DFT results

| Compound | Symmetry | Case | Method | Remark | Result |
|---|---|---|---|---|---|
| C$_9$H$_5$N | No. 2 | +1.5% biaxial strain in the (001) plane | rVV10 | doubtful | m$_h$* (harmonic average over directions) 2.488 m_e |
| NiVSrAs$_2$ | No. 119 | - | MACE-MPA-0 (machine-learned potential) | - | formation enthalpy -0.7 eV/atom |
| Na2CaHfTe4 | P2/m | -1% biaxial strain in the (010) plane | r2SCAN meta-GGA | - | elastic strain energy 1.274 meV/atom; average in-plane normal stress (+ tensile, − compressive) -0.679 GPa |
| Mo$_3$Ta$_5$ | No. 123 | - | r²SCAN+rVV10 | doubtful: it includes the strain energy of another functional's geometry | formation enthalpy -0.2 eV/atom |